First-principles data

compound; symmetry; case; method; remark; a_iso(¹⁴N) [MHz]; ¹⁴N anisotropic hyperfine constant b (A∥ = a + 2b) [MHz]; quadrupolar coupling constant CQ for nitrogen-14 [MHz]; spin-up minus spin-down electron count in the atom's Voronoi cell [electrons]
wurtzite AlN; P63mc; pair made of aluminum-site scandium and aluminum-site germanium (Sc_Al–Ge_Al), charge 0, spin 1/2, about C1 symmetry, nucleus: N with 3 Al at 1.88 to 1.92 Å and 1 Ge at 1.93 Å, 1.93 Å from the atom with the most spin; DD-PBE0 on HSE06 geometries; this charge is never the stable one; 51.8; 4.62; 1.71; 0.105
hexagonal BN; -; pair made of a vacant nitrogen site and boron-site beryllium (Va_N–Be_B), at the measured lattice, charge -1, spin 1/2, about C2v symmetry, nucleus: N with 3 B at 1.44 to 1.45 Å, 3.35 Å from the atom with the most spin, mean of 4 alike; PBEsol on HSE06 geometries; -; 1.74; 0.40; 0.11; 0.010
α-GaN; -; pair made of gallium-site lithium and gallium-site germanium (Li_Ga–Ge_Ga), charge 0, spin 1/2, about Cs symmetry, nucleus: N with 4 Ga at 1.95 Å, 2.99 Å from the atom with the most spin; PBEsol on HSE06 geometries; -; 2.62; 2.85; 0.30; 0.053